Crystal, Symmetry, Functional, Largest atom-resolved magnetic moment [μB], Magnetization [T], Absolute spin polarisation at the Fermi level [%], Ferromagnetic stabilization energy relative to the lowest competing magnetic order [meV per magnetic atom]
orthorhombic Ni2Co3Fe, Cmmm, r²SCAN, 3.00, 1.73, 70, 95